With r2SCAN+rVV10, we obtain for HfCdAl38Sb40 (space group No. 111) a mass density of 4.36 g cm⁻³, a crystal binding energy relative to isolated atoms of 3.48 eV atom⁻¹ and a density of states at the Fermi level of 0.107 per eV per atom.